DFT results

- adsorbed CH3O layer on Mo–N-terminated β-phase Mo2N(001), 1.08 nm² surface supercell: rev-vdW-DF2 work function at an adsorbate density of 5.6 nm⁻² 3.27 eV, average QTAIM (Bader) charge per adsorbate at 5.6 nm⁻² -0.62 e, work function at an adsorbate density of 7.4 nm⁻² 3.36 eV, average QTAIM (Bader) charge per adsorbate at 7.4 nm⁻² -0.57 e, work function at an adsorbate density of 8.3 nm⁻² 3.31 eV, average QTAIM (Bader) charge per adsorbate at 8.3 nm⁻² -0.56 e
- WSi2 (I4/mmm), free-standing 1.95 nm thick (001) film, 15 atomic layers, both faces Si-terminated and cut 1.29 Å above the next W layer: r²SCAN (remark: this method missed its lab check on elements' work functions) work function Φ 4.60 eV
- H-adsorbed RuAl(110) (θ = 12.0 H/nm², initially adsorbate-free surface), surface unit cell of 1.00 nm²: rev-vdW-DF2//r²SCAN+rVV10 (remark: r2SCAN+rVV10 missed its lab check on level shifts; r2SCAN+rVV10's magnetism here may be an artefact) WF 5.05 eV, shift in work function (ΔΦ) caused by the surface modification 0.12 eV
- single Al atom on a freestanding 1L graphene sheet with no defects, adsorption site, 72-atom periodic sheet: r²SCAN+rVV10 vacuum level on the atom's side minus Fermi level 3.46 eV
- an adlayer of chd on Rh(211), 1.07 nm² cell, chd: 1,3-cyclohexadiene: rev-vdW-DF2 work function at an adsorbate density of 0.9 nm⁻² 4.39 eV, average QTAIM (Bader) charge per adsorbate at 0.9 nm⁻² -0.05 e, work function at an adsorbate density of 1.9 nm⁻² 3.97 eV, average QTAIM (Bader) charge per adsorbate at 1.9 nm⁻² -0.12 e, work function at an adsorbate density of 2.8 nm⁻² 3.68 eV, average QTAIM (Bader) charge per adsorbate at 2.8 nm⁻² -0.20 e
- one Cr atom on a free-standing graphene monolayer with a divacancy and 4 substitutional O at its rim, adsorption site, 70-atom periodic sheet: r²SCAN+rVV10 vacuum level on the atom's side minus Fermi level 3.54 eV
- one Ta atom on free-standing monolayer 1H-TaS2 with O in place of one S of the upper face, where it lands from above, in a periodic sheet of 48 atoms: rev-vdW-DF2 vacuum level on the atom's side minus Fermi level 5.39 eV
- initially bare Pt(111), after adsorbing 11.2 I per nm², 0.80 nm² cell: RPBE//r²SCAN+rVV10 (remark: a rebuilt layer, which a real surface needn't reach; r2SCAN+rVV10 missed its lab check on level shifts; r2SCAN+rVV10's magnetism here may be an artefact) WF 5.88 eV, shift in work function (ΔΦ) caused by the surface modification 0.38 eV
- I adatom overlayer on Al/Sc-terminated Al3Sc(111), 1.16 nm² surface supercell: rev-vdW-DF2 work function at an adsorbate density of 6.0 nm⁻² 4.71 eV, average QTAIM (Bader) charge per adsorbate at 6.0 nm⁻² -0.62 e, work function at an adsorbate density of 6.9 nm⁻² 4.51 eV, average QTAIM (Bader) charge per adsorbate at 6.9 nm⁻² -0.63 e, work function at an adsorbate density of 7.7 nm⁻² 4.68 eV, average QTAIM (Bader) charge per adsorbate at 7.7 nm⁻² -0.61 e
- an adlayer of atomic O on Si-terminated IrSi(011) (axes b < a < c), 1.57 nm² cell: rev-vdW-DF2 (remark: the surface itself rearranges; at best metastable in rev-vdW-DF2; may be far too high, as forms that rebuild the surface were set aside) work function at an adsorbate density of 12.7 nm⁻² 6.59 eV, average QTAIM (Bader) charge per adsorbate at 12.7 nm⁻² -1.33 e, work function at an adsorbate density of 13.3 nm⁻² 6.57 eV, average QTAIM (Bader) charge per adsorbate at 13.3 nm⁻² -1.34 e, work function at an adsorbate density of 15.3 nm⁻² 6.22 eV, average QTAIM (Bader) charge per adsorbate at 15.3 nm⁻² -1.30 e
- initially clean Al(111) after adsorption of 14.5 Br atoms per nm², surface unit cell of 0.83 nm²: rev-vdW-DF2//r²SCAN+rVV10 (remark: a rebuilt layer, which a real surface needn't reach; r2SCAN+rVV10 missed its lab check on level shifts) WF 5.98 eV, shift in work function (ΔΦ) caused by the surface modification 1.74 eV
- SiCl overlayer on NiSi(111) with both Ni and Si exposed, 1.16 nm² surface supercell: rev-vdW-DF2 work function at an adsorbate density of 8.6 nm⁻² 5.80 eV, average QTAIM (Bader) charge per adsorbate at 8.6 nm⁻² 0.06 e, work function at an adsorbate density of 9.5 nm⁻² 5.51 eV, average QTAIM (Bader) charge per adsorbate at 9.5 nm⁻² 0.06 e
- an adlayer of CH3 on Al-terminated θ-CuAl2(001), 1.46 nm² cell: rev-vdW-DF2 work function at an adsorbate density of 8.2 nm⁻² 4.59 eV, average QTAIM (Bader) charge per adsorbate at 8.2 nm⁻² -0.68 e, work function at an adsorbate density of 9.6 nm⁻² 4.52 eV, average QTAIM (Bader) charge per adsorbate at 9.6 nm⁻² -0.68 e
- NH on Ni(111), 0.85 nm² surface supercell: rev-vdW-DF2 (remark: a forced packing, past saturation) work function at an adsorbate density of 16.5 nm⁻² 2.09 eV, average QTAIM (Bader) charge per adsorbate at 16.5 nm⁻² -0.55 e
- pseudomorphic Ta on Al(111), 3 monolayers: r²SCAN+rVV10 WF 5.28 eV, nearest-neighbour distance between first-layer atoms and substrate Al atoms 2.84 Å, absolute value of the Hirshfeld-projected spin moment per atom, top layer 0.00 μ_B, top-layer ε_d relative to E_F 1.15 eV
- CH3 overlayer on NiAl(110) with both Al and Ni exposed, 0.94 nm² surface supercell: rev-vdW-DF2 (remark: lies above a mixture of thinner and denser layers in rev-vdW-DF2) work function at an adsorbate density of 3.2 nm⁻² 4.30 eV, average QTAIM (Bader) charge per adsorbate at 3.2 nm⁻² -0.61 e, work function at an adsorbate density of 5.3 nm⁻² 4.12 eV, average QTAIM (Bader) charge per adsorbate at 5.3 nm⁻² -0.61 e, work function at an adsorbate density of 6.4 nm⁻² 3.91 eV, average QTAIM (Bader) charge per adsorbate at 6.4 nm⁻² -0.62 e
- single Li adatom on free-standing graphene containing a reconstructed V2(555-777) divacancy, adsorption site, 70-atom periodic sheet: r²SCAN+rVV10 vacuum level on the atom's side minus Fermi level 4.12 eV
- initially clean Ru(0001) after adsorption of 1.3 S atoms per nm², surface unit cell of 0.76 nm²: r²SCAN+rVV10 (remark: this method missed its lab check on level shifts) WF 5.13 eV, shift in work function (ΔΦ) caused by the surface modification 0.05 eV
- an adlayer of atomic N on Co/Si-terminated CoSi2(110), 1.21 nm² cell: rev-vdW-DF2 (remark: lies above a mixture of thinner and denser layers in rev-vdW-DF2) work function at an adsorbate density of 2.5 nm⁻² 5.13 eV, average QTAIM (Bader) charge per adsorbate at 2.5 nm⁻² -1.94 e
- NH3 on Mo(110), 1.12 nm² surface supercell: rev-vdW-DF2 work function at an adsorbate density of 0.9 nm⁻² 4.13 eV, average QTAIM (Bader) charge per adsorbate at 0.9 nm⁻² 0.06 e, work function at an adsorbate density of 3.6 nm⁻² 2.84 eV, average QTAIM (Bader) charge per adsorbate at 3.6 nm⁻² -0.02 e, work function at an adsorbate density of 5.3 nm⁻² 2.52 eV, average QTAIM (Bader) charge per adsorbate at 5.3 nm⁻² -0.07 e
- adlayer of chd on Ru/Si-terminated CsCl-type RuSi(110), 1.7 nm² cell, chd: 1,3-cyclohexadiene: rev-vdW-DF2 (remark: a forced packing, past saturation) work function at an adsorbate density of 2.9 nm⁻² 3.55 eV, average QTAIM (Bader) charge per adsorbate at 2.9 nm⁻² -0.16 e
- pseudomorphic Fe on Pd(100), 2 monolayers: r²SCAN+rVV10 (remark: the slab's magnetism may be an artefact) WF 4.03 eV, nearest-neighbour distance between first-layer atoms and substrate Pd atoms 2.60 Å, mean Bader charge per first-layer atom 0.30 e, absolute value of the Hirshfeld-projected spin moment per atom, top layer 3.21 μ_B, top-layer ε_d relative to E_F -1.54 eV
- IrAl (Pm-3m, No. 221), unsupported Ø 1.17 nm nanowire with [100] axial orientation, made, modeled as a periodic Al12Ir12 cell of 24 atoms: PBEsol on rescaled r²SCAN geometries (remark: this method missed its lab check on elements' work functions) work function Φ 4.66 eV
- an adlayer of NO on Si/Ti-terminated C54-TiSi2(131) (axes a < b < c), 1.11 nm² cell: rev-vdW-DF2 (remark: at best metastable in rev-vdW-DF2) work function at an adsorbate density of 9.0 nm⁻² 6.50 eV, average QTAIM (Bader) charge per adsorbate at 9.0 nm⁻² -1.71 e